Simulation summary

Task: estimate the r2SCAN+rVV10 on r2SCAN geometries result for one impact of a neutral 50 eV Ar atom on clean (111)-oriented copper surface (incidence angle 30° from the surface normal, impact parameters 0.44 and 1.77 Å to two top-layer Cu atoms, slab at 0 K, at peak force on the projectile) (remark: not checked against measurements; one trajectory, not a mean).
Answer: potential energy with respect to the substrate at rest and the projectile at infinite separation 27.40 eV

Task: estimate the r2SCAN meta-GGA result for an O atom (bonded to 4 In; 3.95 Å from the defect) at an O vacancy holding two H (charge +2; as one H on metal and a hydroxyl; the missing O was bonded to 4 In; nearest metals In at 2.1 Å, In at 2.1 Å, In at 2.4 Å, In at 2.6 Å and In at 3.5 Å) in amorphous In2O3 (remark: such values missed their lab check; a learned potential made the glass).
Answer: C_Q(¹⁷O) 2.63 MHz and quadrupole asymmetry parameter η 0.48

Task: estimate the rev-vdW-DF2 result for Al(CH2CHCH2)I2(ads) on NiAl(100) with Al termination.
Answer: ZPE change on adsorption -0.03 eV, Bader charge on the adsorbate (net) -2.44 e, work function change upon adsorption at one adsorbate per 1.0 nm² 0.01 eV and upper end of the adsorbate's harmonic vibrational spectrum 2964 cm^-1

Task: estimate the HSE06 hybrid DFT result for calcium adatom on a free-standing trigonal-prismatic (2H) WS2 monolayer.
Answer: ground-state charge for electron chemical potential at midgap 1 e, maximum stable charge state 2 e and most negative thermodynamically stable charge 0.00 e

Task: estimate the r2SCAN on r2SCAN+rVV10 geometries result for an isolated TiO2(101) slab of 6 cation layers cleaved from bulk anatase (I41/amd) (2×1 cell, bare, doped with 1 N for O and 1 F for O per 39 Å² cell, dopants in the middle layers) (remark: not checked against measurements).
Answer: nitrogen dissolution energy (HF + NH3 in, H2O out) 1.503 eV per N and absolute value of the change in the vacuum potential jump on dopant incorporation 0.00 eV

Q: What does HSE06 ΔSCF on r2SCAN geometries give for an In atom (neighbours O at 2.08, 2.10 and 2.11 Å; H at 1.77 and 2.19 Å; nearest metal Ga at 3.19 Å; 1.77 Å from the defect) at an O vacancy holding two H (charge 0; as two H on metals; the missing O was bonded to 1 In and 2 Ga; nearest metals In at 1.9 Å, Ga at 2.0 Å, Ga at 2.5 Å, Ga at 3.2 Å and Ga at 3.6 Å) in amorphous In-Ga-Zn oxide (In:Ga:Zn = 2:3:1) (remark: not checked against measurements; a learned potential made the glass; includes a lasting rearrangement of the glass)?
A: The In 3d XPS binding energy shift vs. the mean over In atoms in the defect-free film is 0.10 eV.

Task: estimate the r2SCAN meta-GGA result for one impact of a neutral 25 eV H atom on Si0.5Ge0.5(100)-(2×1):Cl surface with one Cl bonded to each dimer atom (at the instant of maximum force on the projectile, normal incidence onto a 0 K slab, aimed 0.1 Å from the highest Si, flight line 0.64 Å from Cl (1.9 Å above the top) and 0.10 Å from Si (at the top)) (remark: not checked against measurements; one trajectory, not a mean).
Answer: potential energy with respect to the substrate at rest and the projectile at infinite separation 9.19 eV

Q: What does DD-PBE0 give for Si self-diffusion along the Σ19 (331)[1-10] symmetric tilt grain boundary in diamond-cubic Si (charge 0) (remark: not checked against measurements; not relaxed in its magnetic state; its electronic state is unsure)?
A: The vacancy migration barrier along [11-6] (Si vacancy) is 1.58 eV.

Task: estimate the r2SCAN meta-GGA result for an In atom (bonded to 6 O; 3.23 Å from the defect) at an O vacancy with one H 4.1 Å away (charge -1; as H on metal; the missing O was bonded to 2 Ga and 1 Zn; the metals nearest to the vacant site are In at 2.0 Å, In at 2.1 Å, In at 2.4 Å, Ga at 2.8 Å and Ga at 3.5 Å) in amorphous InGaZnO4 (remark: not checked against measurements; a learned potential made the glass; it may ionize in a larger cell; metals trap two of the electrons, and in HSE06 such forms are almost never as stable as charge +1; without the cell's charged background, about 0.2 eV higher per unit of positive charge; with the core hole its sign may differ).
Answer: initial-state indium 1s core-electron binding energy minus its mean value in the film without defects -0.41 eV and initial-state ΔBE(In 1s) vs. the same atom without the defect -0.20 eV

Task: estimate the HSE06 ΔSCF on r2SCAN+rVV10 geometries result for a surface Al atom (bonded to 4 O, and to N of the adsorbate; 1.8 Å below the adsorbate-free surface's top heavy atom) beside intact adsorbed Hf(NEtMe)4 on amorphous Al2O3 with 7.2 OH groups/nm² (θ = 0.45 nm⁻²) (remark: its lab check passed, but had no case like this; one small patch, and a learned potential made the glass; the surface is metastable, as it has a lower form; its calibration, in a metal, may not carry over; at best metastable, as a reacted form is lower).
Answer: Al 2p3/2 binding energy (referenced to the vacuum level of the adsorbate-free surface, calibrated to one measured line) 79.40 eV

Q: What does rev-vdW-DF2 give for CCCH2CH2C(O)O on Ir(100)?
A: The Bader charge on the adsorbate (net) is -0.91 e, the work function change upon adsorption at one adsorbate per 1.19 nm² is -0.90 eV and the upper end of the adsorbate's harmonic vibrational spectrum is 3044 cm^-1.

Task: estimate the rev-vdW-DF2 result for the reaction AlCpCl* → Al(Cp)* + Cl* on Al-terminated Ni2Al3(10-11) (remark: this method missed its lab check; the saddle has no imaginary mode on a rigid slab; the saddle is mainly another motion than the bond's breaking).
Answer: ETS − EIS, with the adsorbed reactant as initial state 0.18 eV

Task: estimate the HSE06 on r2SCAN geometries result for silicon on the gallium sublattice at the Ga-core Lomer dislocation in GaP in F-43m (Burgers vector 1/2⟨110⟩, line along ⟨110⟩, glide plane (001), core structure: 5/7 ring, one defect per 15.4 Å of line) (remark: the same calculation in r2SCAN missed its lab check in Si; includes the potential of a charged line, which depends on the cell; the crystal between the cell's cores is strongly sheared).
Answer: segregation energy to the dislocation with EF at VBM + 0.5 eV, sign chosen so that positive means attraction 1.19 eV and segregation energy to the dislocation with EF at VBM + 1.59 eV, sign chosen so that positive means attraction 1.19 eV

Task: estimate the r2SCAN meta-GGA result for interstitial H in non-crystalline In-W oxide of metal ratio In:W = 14:1 (156-atom supercell, sample 4, EF at the CBM, referenced to ½H2) (remark: a learned potential made the glass; not checked against measurements; the trap may ionise in a larger cell; includes a lasting rearrangement of the glass).
Answer: formation energy of the charge -1 defect at its most stable site as an OH group with two electrons trapped alongside 0.02 eV

Q: What does r2SCAN+rVV10 give for Pca2₁ Hf0.5Zr0.5O2 with 6.25% La on cation sites and 3.12% Cl on anion sites (zero stress, one Hf15Zr15La2O62Cl2 SQS supercell, coherent switching, oxygen moving across the cation planes, Pbcm pathway)?
A: The transition-state cell volume normalised by the number of cation sites is 34.32 Å^3 and the theoretical band-gap energy (at the transition state) is 4.12 eV.

Task: estimate the PBEsol on HSE06 geometries result for the Cu_i–Al_Hf complex in baddeleyite-type HfO2 (charge +3, spin 1/2, about C1 symmetry, nucleus: Hf with 7 O at 2.01 to 2.31 Å, 2.14 Å from the atom with the most spin) (remark: the isotropic part lacks core polarization).
Answer: Hf-177 isotropic HFCC -15.1 MHz and axial part (A∥ − A_iso)/2 of the ¹⁷⁷Hf hyperfine tensor -0.65 MHz

Task: estimate the optB86b-vdW on r2SCAN geometries result for K migration by the vacancy mechanism in MoC in P-6m2 (on Mo's site, paired with a vacancy of Mo) (remark: not checked against measurements; the host rearranges differently round the pair and the lone vacancy).
Answer: Eb(solute–vacancy), with Eb > 0 for attraction 3.05 eV

Task: estimate the r2SCAN meta-GGA result for interstitial vanadium diffusion in WN in Pm-3m.
Answer: QTAIM charge of V in the ground-state configuration 1.57 e, local magnetic moment on V in the most stable configuration 1.35 μB, ground-state relaxation volume 6.6 Å^3 and closest V-N contact in the lowest-energy structure 2.07 Å

Task: estimate the r2SCAN+rVV10 result for single-layer ZrSe2 stacked on polar single-layer In2S3 with the α-In2Se3 structure (1×1 on 1×1 supercell, polar layer strained to match, polarization pointing away from ZrSe2, which sits on the sixfold-coordinated side) (remark: not checked against measurements).
Answer: electrostatic potential step ΔV (upper minus lower vacuum) -1.611 V

Task: estimate the r2SCAN+rVV10//rev-vdW-DF2 result for dissociation of adsorbed Al(CH3)2Cl into Al(CH3)2* and Cl* on Al-terminated Al3Ta(110) bearing 8.6 CH3O per nm² (in-plane cell area 1.4 nm²) (remark: the same calculation in rev-vdW-DF2 missed its lab check on clean surfaces' barriers; an adsorbed state may be short-lived; the layer has a lower arrangement that the search missed; the saddle has no imaginary mode on a rigid slab; the surface itself rearranges; the layer rearranges into a higher form than its reference, and a lower one may exist).
Answer: ETS − EIS, with the adsorbed reactant as initial state 2.05 eV

Task: estimate the DFT (PBEsol) result for NiAl3 in Pnma (cementite-type structure, axes c < a < b, in tension along [100], other stresses relaxed).
Answer: true stress at 1% tensile strain 1.57 GPa, true stress at 2.5% tensile strain 4.04 GPa, true stress at 5% tensile strain 7.77 GPa, true stress at 7.5% tensile strain 10.6 GPa, true stress at 10% tensile strain 12.0 GPa and true stress at 12.5% tensile strain 12.1 GPa

Q: What does r2SCAN meta-GGA give for Pt_Ge in diamond-cubic Ge in Fd-3m (lowest-energy configuration for each charge state) (remark: the spin is unsure)?
A: The lowest principal elastic dipole moment at charge 0 (positive sign: defect expands the lattice) is -4.3 eV, the intermediate eigenvalue of the elastic dipole tensor in charge state 0 (positive for lattice expansion) is -4.3 eV and the elastic dipole tensor, max. principal value (q = 0, > 0 for expansion) is 7.0 eV.

Q: What does rev-vdW-DF2 give for an ordered monolayer of the alcohol C12H26O (R-OH → RO* + ½ H2, R = dodecyl) on bare (111)-oriented silver surface (surface density 5.56 molecules per nm², 2 in each cell) (remark: not checked against measurements)?
A: The per-molecule reaction energy ΔEr (from the uncoated surface and gaseous reactant, ΔEr < 0 favorable) is -0.66 eV, the areal reaction energy ΔE/A (uncoated surface and gas as reference, ΔE < 0 favorable) is -3.7 eV/nm² and the bare-substrate work function is 4.77 eV.

Task: estimate the one-shot HSE06 on r2SCAN+rVV10 orbitals and geometries result for a slab model of the orthorhombic Pca21 Hf0.5Zr0.5O2 (011) surface (free-standing, 8 cation layers) (P ∥ c, alternating Hf/Zr planes, 1×2 cell, 3 OH⁻ (+ face) and 3 H⁺ (− face) adsorbed per 75 Å²) (remark: not checked against measurements; it may have no barrier to the lower form; sensitive to the arrangement of H; only metastable; the k-mesh can miss a band edge).
Answer: electron affinity χ of the positively poled surface, referenced to the bulk conduction band minimum 1.49 eV and electron affinity E_vac − EC (bulk EC, surface with negative bound polarization charge) 1.68 eV

Task: estimate the HSE06 on r2SCAN geometries result for an In atom (bonded to 5 O; 2.45 Å from the defect) at an O vacancy (charge +2; the missing O was bonded to 4 In; nearest metals In at 2.1 Å, In at 2.2 Å, In at 2.5 Å, In at 2.7 Å and In at 3.0 Å) in amorphous In-Ga-Zn-O (In:Ga:Zn = 10:1:1) (remark: such values missed their lab check, which had only other elements; a learned potential made the glass; includes a lasting rearrangement of the glass).
Answer: ¹¹⁵In quadrupolar coupling constant C_Q 280 MHz

Task: estimate the PBEsol on r2SCAN geometries result for interstitial O (4.3 Å into the monoclinic ZrO2(010) from the electrode's outer plane; nearest its centre are O at 0.0 Å, Zr at 2.1 Å and Zr at 2.1 Å) in a stack of monoclinic ZrO2(010) between TiN(001) electrodes with 5.5 more O per nm² (remark: atoms' shifts narrowly missed their lab check; one small model of the interface; includes a wider rearrangement of the stack).
Answer: defect-induced ΔEB(O 1s) (initial state, one atom 2.8 Å from the defect center, highest of 3 distinct values there) 0.34 eV, defect-induced O 1s BE shift in the initial-state approximation (one atom, 3.0 Å from the defect center) 0.17 eV, defect-induced O 1s BE shift in the initial-state approximation (one atom, 3.1 Å from the defect center) -0.37 eV, defect-induced Zr 3d BE shift in the initial-state approximation (one atom, 3.3 Å from the defect center) -0.06 eV, defect-induced O 1s BE shift in the initial-state approximation (one atom, 3.4 Å from the defect center) 0.01 eV and change in O 1s binding energy on introducing the defect (initial-state model, 2-atom average for the lower-valued of 2 kinds of site 3.5 Å from the defect centre) -0.16 eV

Q: What does r2SCAN meta-GGA give for a Zn atom (bonded to 4 O; 3.78 Å from the defect) (the lower in shift of 2 such) at an O vacancy (charge +2; the missing O was bonded to 3 In; nearest metals In at 2.0 Å, In at 2.3 Å, Zn at 3.3 Å, In at 3.3 Å and In at 3.6 Å) in amorphous In-Zn oxide (In:Zn = 2:1) (remark: not checked against measurements; a learned potential made the glass; the structure isn't a minimum in HSE06; includes a lasting rearrangement of the glass; without the cell's charged background, about 0.2 eV higher per unit of positive charge; with the core hole its sign may differ)?
A: The initial-state zinc 1s core-electron binding energy minus its mean value in the film without defects is -0.13 eV and the initial-state ΔBE(Zn 1s) vs. the same atom without the defect is -0.11 eV.

Task: estimate the r2SCAN+rVV10 result for the band of the bend of OH bonded to Hf (mixed with the bend of OH bonded to Hf and Si; one mode per cell) at the reacting site after the step Hf-O-H* + SiCl4 → Hf-O-SiCl3* + HCl (earlier: HfCl4 binds at O-H and loses Cl as HCl, then H2O replaces the grafted group's Cl with OH, releasing HCl (three times)) on (101) surface of α-cristobalite SiO2 with 4.9 Q³ silanols/nm² (in-plane cell area of 1.6 nm²) (remark: not checked against measurements; the product may have lower forms; less sure, as it couples to atoms that were held).
Answer: IIR per cell (E ⊥ surface) 15 km/mol

Task: estimate the transition-state theory on HSE06-D3(BJ) on r2SCAN+rVV10 geometries result for one Cl atom on free-standing monolayer 1H-WSe2 with two Se vacancies, one in each face and as close as they can be (remark: not checked against measurements; bonds of the sheet break open; rough, by a factor of ten or more; no tunnelling).
Answer: lg(k_cross/s⁻¹) for the barrier through the sheet (from the landing site, 25 °C) -40.8 and lg(k_cross/s⁻¹) for the barrier through the sheet (from the landing site, 400 °C) -11.1

Q: What does r2SCAN meta-GGA give for I at a vacancy trap on the Rh sublattice of RhSi in Pnma (5 Rh and 5 Si around I, with one Si hop giving V_Si + Si_Rh)?
A: The I LVM energy (lowest of 3 modes, fixed host) is 19 meV, the I LVM energy (middle of 3 modes, fixed host) is 21 meV and the highest I vibrational frequency ħω in the rigid-lattice approximation is 23 meV.

Task: estimate the r2SCAN meta-GGA result for an O atom (bonded to 1 In, 1 Ga and 1 Zn; 2.78 Å from the defect) at an O vacancy (charge 0; the missing O was bonded to 2 Ga and 1 Zn; nearest metals Ga at 1.7 Å, Ga at 1.7 Å, Zn at 2.8 Å, Ga at 3.2 Å and Ga at 3.3 Å) in amorphous In-Ga-Zn-O (In:Ga:Zn = 1:3:2) (remark: such values missed their lab check; a learned potential made the glass).
Answer: C_Q(¹⁷O) 5.25 MHz and quadrupole asymmetry parameter η 0.45

Q: What does HISS give for interstitial oxygen near the interface between amorphous HfO2 and the underlying amorphous InGaZn4O7 (depth of 1.0 Å in amorphous InGaZn4O7 from interface 2, 2 O neighbor(s) in charge state +2, 2 Hf and 1 Zn neighbor(s) in charge state -2, EF = E_VBM of a-InGaZn4O7, referenced to molecular O2) (remark: one site in one model; includes a wider rearrangement of the stack; not converged with the cell's size; its depth differs with its charge; not checked against measurements)?
A: The formation energy, charge state -2 is 5.67 eV.